First-principles data

Q: What does PBEsol give for Ti3O in P312 (+2% biaxial strain in the (0001) plane, other dimensions held)?
A: The N(E) within ~0.4 eV of E_F is 0.673 states/eV per atom, the elastic strain energy is 12.21 meV atom⁻¹ and the direction-averaged in-plane stress σ_ip (positive for tension) is 7.090 GPa.

Q: What does LDA give for ZnSb₂P₂I₂ in R3m?
A: The N(E) within ~0.4 eV of E_F is 0.376 states/eV per atom.

Task: estimate the optB88-vdW result for Co₂NiB in Pnma (+0.75% biaxial strain in the (001) plane).
Answer: N(E) within ~0.4 eV of E_F 1.046 states/eV per atom, spin polarisation of the electronic states near the Fermi level -49.69 % and largest local spin magnetic moment μ_spin 1.080 Bohr magnetons

Q: What does WC give for VTi₂HfO₈ in P4̄m2?
A: The N(E) within ~0.4 eV of E_F is 0.256 states/eV per atom, the spin polarisation of the electronic states near the Fermi level is 83.77 % and the largest local spin magnetic moment μ_spin is 0.880 Bohr magnetons.

Q: What does r²SCAN give for PdIrFe₂ in P4/mmm (-0.8% biaxial strain in the (001) plane) (remark: doubtful: the average over energy may be far from the value at the Fermi level itself, and can even change the other way)?
A: The N(E) within ~0.4 eV of E_F is 0.546 states/eV per atom.

Q: What does vdW-DF-cx give for CrNb₄TaN₆ in P3m1?
A: The N(E) within ~0.4 eV of E_F is 0.299 states/eV per atom.

Task: estimate the WC result for Mo₃W in P1̄.
Answer: N(E) within ~0.4 eV of E_F 0.612 states/eV per atom

Q: What does PBE give for V₃HfS₄O₄ in Cmmm (on the lattice of HfW3S4O4)?
A: The N(E) within ~0.4 eV of E_F is 0.533 states/eV per atom and the spin polarisation of the electronic states near the Fermi level is 74.79 %.